Simulation summary

Crystal; Symmetry; System; Functional; Remark; Seebeck coefficient S at T = 300 K and doping concentration 1e+18 cm⁻³ [μV/K]; Seebeck coefficient S at T = 300 K and doping concentration 1e+19 cm⁻³ [μV/K]; Seebeck coefficient S at T = 300 K and doping concentration 1e+20 cm⁻³ [μV/K]; Seebeck coefficient S at T = 300 K and doping concentration 1e+21 cm⁻³ [μV/K]
HgGeSe; Pmn21; p-type conduction; HSE06+SOC; -; 537; 340; 152; 43
CaPdBN; P4/nmm; p-type conduction; HSE06+SOC; -; -33; 4; 139; 39
RuPSe; P21/c; p-type conduction; r2SCAN+SOC; The undoped crystal's own electrons and holes change the coefficient by 10 μV/K or more up to 10¹⁹ per cm³ at 600 K and up to 10²⁰ at 900 K, and the second set's often at heavier doping and lower temperature too. Those values hang on the gap, and on giving electrons and holes the same relaxation time. r2SCAN usually makes a gap too narrow. HSE06 gives these bands a gap of 0.81 eV; 469; 277; 111; 37
BiAsSe3; P21/m; electrons in the conduction band; HSE06+SOC; -; -382; -194; -79; -35